{"formula": "amorphous-phase InGaZnO4", "case": "In atom (neighbours O at 2.13, 2.14, 2.19, 2.27, 2.30 and 2.34 Å; nearest metal Zn at 3.09 Å; 4.17 Å from the defect) at interstitial H (charge 0; as H on metal; nearest metals Zn at 1.6 Å, In at 2.0 Å, Zn at 2.5 Å, Zn at 2.7 Å and Ga at 3.0 Å)", "xc": "HSE06 on r2SCAN geometries", "remark": "a learned potential made the glass; the structure isn't a minimum in HSE06; this method's Ga and In couplings were 30 to 70% too small in two measured radicals; the isotropic part lacks core polarization; this form is never the stable one in HSE06", "isotropic ¹¹⁵In hyperfine coupling [MHz]": -23.6, "principal ¹¹⁵In hyperfine value (smallest in size) [MHz]": -22.3, "principal ¹¹⁵In hyperfine value (middle in size) [MHz]": -23.6, "principal ¹¹⁵In hyperfine value (largest in size) [MHz]": -24.9}